1. La3AlO6 (No. 36), at 600 K: r2SCAN meta-GGA median mean free path of heat-carrying phonons 17 nm, median group speed of heat-conducting phonon modes 2.7 km/s, median τ of heat-carrying phonons 4.6 ps
2. Ca4AsNSe (No. 107), at 300 K: r2SCAN meta-GGA median mean free path of heat-carrying phonons 18 nm, median group speed of heat-conducting phonon modes 3.0 km/s, median τ of heat-carrying phonons 6.5 ps
3. Ag6TaVS8 (No. 115), at 300 K: r2SCAN+rVV10 median mean free path of heat-carrying phonons 48 nm, median group speed of heat-conducting phonon modes 1.6 km/s, median τ of heat-carrying phonons 26 ps
4. Ca2GaNbO6 (P21/c), at 600 K: r2SCAN meta-GGA median mean free path of heat-carrying phonons 11 nm, median group speed of heat-conducting phonon modes 3.7 km/s, median τ of heat-carrying phonons 2.5 ps
5. Hf2Se3S (P-3m1), at 600 K: r2SCAN+rVV10 median mean free path of heat-carrying phonons 41 nm, median group speed of heat-conducting phonon modes 2.5 km/s, median τ of heat-carrying phonons 16 ps
6. alpha-OsP4 (P21/c), at 300 K: r2SCAN meta-GGA median mean free path of heat-carrying phonons 170 nm, median group speed of heat-conducting phonon modes 3.9 km/s, median τ of heat-carrying phonons 38 ps
7. ZnSnSbP (No. 9), at 600 K: r2SCAN+rVV10 median mean free path of heat-carrying phonons 87 nm, median group speed of heat-conducting phonon modes 2.2 km/s, median τ of heat-carrying phonons 37 ps
8. CrSbO4 (No. 65), at 600 K: r2SCAN+U median mean free path of heat-carrying phonons 36 nm, median group speed of heat-conducting phonon modes 4.2 km/s, median τ of heat-carrying phonons 8.0 ps
9. Ca3GeO4Cl2 (No. 62), at 300 K: r2SCAN meta-GGA median mean free path of heat-carrying phonons 4.6 nm, median group speed of heat-conducting phonon modes 2.1 km/s, median τ of heat-carrying phonons 2.2 ps
10. LiBeSb (No. 186), at 600 K: r2SCAN meta-GGA median mean free path of heat-carrying phonons 16 nm, median group speed of heat-conducting phonon modes 2.5 km/s, median τ of heat-carrying phonons 6.6 ps
11. Ge3Si2O(PO4)6 (No. 163), at 300 K: r2SCAN meta-GGA median mean free path of heat-carrying phonons 22 nm, median group speed of heat-conducting phonon modes 3.6 km/s, median τ of heat-carrying phonons 7.4 ps
12. Al2SbTe4 (P4/nnc), at 600 K: r2SCAN+rVV10 median mean free path of heat-carrying phonons 30 nm, median group speed of heat-conducting phonon modes 1.6 km/s, median τ of heat-carrying phonons 17 ps